Simulation summary

A surface Hf atom (bonded to 6 O, and to O of the adsorbate; 3.1 Å below the adsorbate-free surface's top heavy atom) beside the adsorbed product of the step O-H* + AlMe2(OiPr) → O-AlMe(OiPr)* + CH4 on a-HfO2 (6.7 OH/nm²) (adsorbed at an areal density of 0.84/nm²) was studied in PBEsol ΔSCF on r2SCAN+rVV10 geometries (remark: its lab check passed, but had no case like this; one small patch, and a learned potential made the glass; the product may have lower forms; less sure for a transition metal in a compound), where its Hf 4f7/2 BE shift from the substrate signal equals 0.51 eV.